Sc$_2$HfTaO (P4/mmm) | CHGNet 0.3.0 (machine-learned potential) | bulk elastic modulus 83 GPa
RbFeTe$_2$ (C2/c) | MACE-MPA-0 (machine-learned potential) | bulk elastic modulus 13 GPa
TaZr$_2$Ge$_6$ (C222) | DFT (PBEsol) | bulk elastic modulus 138 GPa
MgZnTh$_2$N$_4$ (Pmm2) | DFT (PBEsol) | bulk elastic modulus 109 GPa
Cd$_4$SO$_3$ (P-43m) | PET-OMat-S (machine-learned potential) | bulk elastic modulus 79 GPa
Mg3GaN (Pm-3m) | r2SCAN meta-GGA | bulk elastic modulus 82 GPa
YScAu (I4mm) | SevenNet-l3i5 (machine-learned potential) | bulk elastic modulus 52 GPa
cubic Zr3AuN (Pm-3m, No. 221) | HSE06 hybrid DFT | bulk elastic modulus 174 GPa
LiSr$_2$CuO$_4$ (P4/mmm) | SevenNet-0 (machine-learned potential) | bulk elastic modulus 87 GPa
MgHgBe$_2$Te$_4$ (P3m1) | DFT (PBEsol) | bulk elastic modulus 46 GPa
In4PAs2Sb (R3m) | PET-OMAD-S (machine-learned potential) | bulk elastic modulus 52 GPa
Hf$_3$TeS$_2$H$_3$Br$_3$ (Cm) | rVV10 | bulk elastic modulus 40 GPa
BAl$_2$P$_2$As (I-4m2) | PET-OMAD-S (machine-learned potential) | bulk elastic modulus 96 GPa
KAgCaSeS (P-1) | PET-MAD-S 1.6 (machine-learned potential) | bulk elastic modulus 18 GPa
BeAgVO4 (I-4) | PET-OMat-S (machine-learned potential) | bulk elastic modulus 67 GPa
IrGaO$_4$ (I4$_1$md) | SevenNet-l3i5 (machine-learned potential) | bulk elastic modulus 213 GPa